First-principles data

When MgGa₂PbN₄ (I4̄2m) is calculated with r2SCAN meta-GGA, the second-order elastic constant C13 is 121.9 GPa, the second-order elastic constant C33 is 222.2 GPa, the second-order elastic constant C44 is 108.8 GPa, the Hill-averaged Poisson ratio is 0.285, the longitudinal wave velocity of the polycrystalline aggregate is 6.114 km s⁻¹ and the transverse wave speed cT in a polycrystalline solid is 3.351 km s⁻¹. When MgNi₂In (P6₃/mmc) is calculated with PET-OMat-S (machine-learned potential), the shear modulus (VRH average) is 41.39 GPa, the Young's modulus (Voigt–Reuss–Hill average) is 109.2 GPa, the relative total energy (Fm3̄m phase taken as zero) is 35.58 meV per atom, the Hill-averaged Poisson ratio is 0.320, the longitudinal wave velocity of the polycrystalline aggregate is 4.757 km s⁻¹ and the transverse wave speed cT in a polycrystalline solid is 2.448 km s⁻¹. When SrCaMg₄Al₂Sn₂ (Amm2) is calculated with GGA-PBEsol (remark: without LO-TO splitting), the ω_max(Γ) is 323 cm^-1. When YVS4 (I41/a) is calculated with GGA-PBEsol, the average electron effective mass is 1.36 m₀. When β-carborundum (shear strain of +0.75% between the [110] and [001] directions) is calculated with HSE06 hybrid DFT, the calculated direct gap Eg,dir is 5.704 eV. Measurements on unstrained SiC (3C, F-43m) find a smallest direct gap of 6.0 eV (298 K). When InGa5AlP7 (R3m) is calculated with r2SCAN0+SOC, the calculated Eg is 2.7 eV. When aluminium sulphide (C2/m) is calculated with PET-OMat-S (machine-learned potential) (remark: without LO-TO splitting), the ω_max(Γ) is 462 cm^-1. When Pb₆STe₅ (C2/m) is calculated with GGA-PBEsol, the V/N is 32 A^3/atom. We ran mBEEF on double perovskite Rb₂LiYBr₆ and found that its calculated direct gap Eg,dir is 4.857 eV. When BaFe₂O₆ (P3̄1m) is calculated with HSE06 hybrid DFT (remark: not the ground state), the hole effective mass (harmonic mean over directions) is 0.874 m₀, the shear modulus (VRH average) is 46.47 GPa, the Young's modulus (Voigt–Reuss–Hill average) is 121.5 GPa, the second-order elastic constant C11 is 203.5 GPa, the second-order elastic constant C12 is 77.68 GPa and the second-order elastic constant C13 is 63.18 GPa. We ran PET-OMAD-S (machine-learned potential) on In3Al3As5Sb (Cm) and found that its bulk modulus K is 57 GPa. When Sn3ZnO4 (Amm2) is calculated with MACE-MPA-0+D3(BJ) (machine-learned potential), the E_form is -1.4 eV/atom. We ran GGA-PBEsol on NaAlSe₂ (R3m) and found that its bulk modulus K is 50 GPa. We ran DFT-LDA on Ba₂Al₂Se₅ (P3̄m1) and found that its average electron effective mass is 0.47 m₀. When RbZn₂BO₃Cl₂ (R32) (P = 6 GPa) is calculated with r2SCAN meta-GGA, the volume change is -17.92 %. When Hg2ZnSe3 (P3m1) (at 2 GPa) is calculated with Stillinger-Weber (force field) (remark: without LO-TO splitting), the ω_max(Γ) is 324 cm^-1.